Calculated properties

HSE06 gives K2ThGe2O6 (C2/m) a calculated band gap of 5.30 eV.
r2SCAN predicts that LaYS2 (R3m) has a daylight through a 10 nm film of 67 %, a width of hyperbolic range of 0.00 eV and a mean interband ε2 from 800 to 2500 nm of 35.
r2SCAN predicts that Li14Cd2O9 (P-3) has a volume of 9.9 Å³/atom.
r2SCAN predicts that Sc4MgAu5 (P4/mmm) has a volume of 19.1 Å³/atom.
r2SCAN gives KCuHfF7 (Cmcm) a sizes of spin moments (with spin-orbit coupling, Cu) of 0.75 μB.
HSE06 gives KNaPb2As2 (P3m1) a calculated least direct gap of 0.79 eV, a calculated band gap with spin-orbit coupling of 0.32 eV and a calculated least direct gap with spin-orbit coupling of 0.39 eV.
r2SCAN gives Ba7Ga10 (R-3m) a plasma frequency of 2.17 eV, a rms Fermi velocity of 3.73 ×10⁵ m/s, a resistivity times mean free path of 45.5 ×10⁻¹⁶ Ω m², a lowest plasma frequency of 1.38 eV, a highest plasma frequency of 2.47 eV and a resistivity times mean free path along best axis of 35.8 ×10⁻¹⁶ Ω m².
r2SCAN predicts that the 193Ir Mössbauer spectrum of ScRhIrZn (Pmmm) has an isomer shift against Ir metal (Ir) of 0.00 mm/s.
r2SCAN predicts that Ba3UO6 (P21/c) has a volume of 18.5 Å³/atom.
r2SCAN predicts that YNiGa3 (Pnma) has an absorption of a small sphere in water (400 to 700 nm) of 13 μm²/μm³ and an absorption of a small sphere in water (700 to 1350 nm) of 5.6 μm²/μm³.
HSE06 predicts that Na3NiSc2O6 (C2/m) has a calculated least direct gap of 2.17 eV.
r2SCAN+rVV10 predicts that C9H4BrNS3 (C2/c) has a quadrupole coupling size (Br) of 599 MHz and a highest NQR line (Br) of 300 MHz.
r2SCAN+U gives MgNiTiO(PO4)2 (Pnma) an energy above hull of 37 meV/atom and a density of 3.44 g/cm³.
r2SCAN gives CaAg9Bi2 (R-3m) a mean Bader charge (Ca) of 1.47 e, a mean Bader charge (Ag) of -0.17 e and a mean Bader charge (Bi) of 0.05 e.
r2SCAN+U gives Na3Y2MoO6 (C2/m) a mean Bader basin volume (Na) of 8.2 Å³, a mean Bader basin volume (Y) of 12.2 Å³, a mean Bader basin volume (Mo) of 13.2 Å³ and a mean Bader basin volume (O) of 15.7 Å³.
r2SCAN+rVV10 predicts that vanadium oxytrifluoride (P1) has a hole density of states mass of 10 m_e, an effective density of valence states at 300 K of 8.4e+20 per cm³ and a distance to the next valence band of 0.17 eV.
r2SCAN predicts that Ca4Au3 (R-3m) has an absorption of a small sphere in water (400 to 700 nm) of 49 μm²/μm³ and an absorption of a small sphere in water (700 to 1350 nm) of 4.5 μm²/μm³.
r2SCAN gives Ga3Sn5 (P4/mmm) a reflectance (450 nm) of 87 %, a reflectance (550 nm) of 84 %, a reflectance (633 nm) of 89 % and a reflectance (650 nm) of 90 %.
r2SCAN predicts that BaAgF6 (P-1) has an elastic constant (C44) of 32.6 GPa, an elastic constant (C55) of 30.5 GPa, an elastic constant (C66) of 24.3 GPa, an elastic constant (C14) of 10.6 GPa, an elastic constant (C15) of -0.1 GPa and an elastic constant (C16) of -1.6 GPa.
r2SCAN+U gives Na2FeU2(C2O4)6·4H2O (P-1) a net moment of 0.15 μB/atom.
r2SCAN+rVV10 gives BaPdPtBi2 (P2_1/m) an electrons per atom (filled shells, Ba 5p) of 6.0, a band centre from the Fermi level (filled shells, Ba 5p) of -13.68 eV, an electrons per atom (filled shells, Pd 4d) of 9.4, a band centre from the Fermi level (filled shells, Pd 4d) of -2.79 eV, an electrons per atom (filled shells, Pt 5d) of 9.2 and a band centre from the Fermi level (filled shells, Pt 5d) of -3.25 eV.
r2SCAN+U+rVV10 shifted to the HSE06 gap predicts that NiFe2Cl8 (C2/m) has a refractive index at 589 nm (along b) of 1.88, a refractive index at 589 nm (at 6° from c) of 2.02 and a refractive index at 589 nm (nearly perpendicular to the bc plane) of 2.08.
r2SCAN gives HfTiCN (R3m) an absorption of a small sphere in water (400 to 700 nm) of 16 μm²/μm³ and an absorption of a small sphere in water (700 to 1350 nm) of 15 μm²/μm³.
r2SCAN predicts that Pd4SbTe (Cmc2_1) has a unscreened plasma energy of free electrons of 3.28 eV, a least unscreened plasma energy over polarisations of 2.11 eV, a lowest plasmon of 13.25 eV, a plasmonic quality −ε1/ε2 at 633 nm of 0.41, a sunlight absorbed by an opaque piece of 39 % and a daylight through a 10 nm film of 32 %.